Computed values

Task: estimate the r2SCAN-L result for RuWNiCuAl4 [Fmm2].
Answer: electronic density of states near the Fermi level (within about 0.4 eV) 0.353 states/eV per atom

Q: What does DFT (r2SCAN) give for the Co_Au defect (site 2 of 3) in Au4 Cu1 Ga3 La2 [P-4m2] (1 in 16)?
A: The electronic density of states near the Fermi level (within about 0.4 eV) is 0.539 states/eV per atom, the spin polarization ratio near the Fermi energy is -1.21 % and the net μ_spin per cell is 1.271 μ_B.

Q: What does DFT (PBEsol) give for orthorhombic SrCuO2?
A: The electronic density of states near the Fermi level (within about 0.4 eV) is 0.176 states/eV per atom.

Task: estimate the DFT-LDA result for a neutral O interstitial in MgRh2Al [Fm-3m] (32-atom cell).
Answer: electronic density of states near the Fermi level (within about 0.4 eV) 0.299 states/eV per atom

Task: estimate the DFT (PBEsol) result for Ca1 Ni4 O8 [R-3m] (remark: doubtful: the moment doesn't fit the electron count, so bands are partly filled on this k-mesh).
Answer: electronic density of states near the Fermi level (within about 0.4 eV) 0.614 states/eV per atom, spin polarization ratio near the Fermi energy 32.71 % and largest atomic spin magnetic moment 1.236 μ_B

Task: estimate the DFT (r2SCAN) result for Cr1 Nb3 [Fm-3m].
Answer: electronic density of states near the Fermi level (within about 0.4 eV) 1.242 states/eV per atom

Task: estimate the DFT (r2SCAN) result for Mo5 Ta3 [Im-3m].
Answer: electronic density of states near the Fermi level (within about 0.4 eV) 0.544 states/eV per atom, modulus of rigidity (Hill average) 97.36 GPa, aggregate Young's modulus Y (VRH) 258.4 GPa, c11 435.9 GPa, c12 156.1 GPa and c44 76.11 GPa

Task: estimate the DFT-LDA result for Al3 Co2 Cu2 Pt1 [Pmm2].
Answer: electronic density of states near the Fermi level (within about 0.4 eV) 0.495 states/eV per atom